Task: estimate the r²SCAN with semicore states result for an In atom (bonded to 5 O at 2.03 to 2.15 Å) in amorphous InGaZnO4 of low density (5.53 g/cm³) (defect-free, quenched sample 5) (remark: such values missed their lab check, which had only other elements; a learned potential made the glass).
Answer: quadrupole coupling C_Q of ¹¹⁵In 360 MHz